DFT results

With LAK ΔSCF on r2SCAN geometries, we obtain for an In atom (neighbours O at 2.13, 2.24, 2.25, 2.33 and 2.35 Å; H at 1.85 Å; nearest metal Ga at 3.10 Å; 1.85 Å from the defect) at an O vacancy holding one H (charge +1; as H on metal; the missing O was bonded to 3 In; nearest metals In at 1.9 Å, In at 2.2 Å, In at 2.3 Å, Ga at 2.9 Å and Ga at 3.5 Å) in amorphous InGaZnO₄ generated with a cooling rate of 3 K/ps (remark: not checked against measurements; a learned potential made the glass; without the cell's charged background, about 0.2 eV higher per unit of positive charge) an In 3d core-level binding energy shift relative to the In average in the defect-free film of 0.31 eV.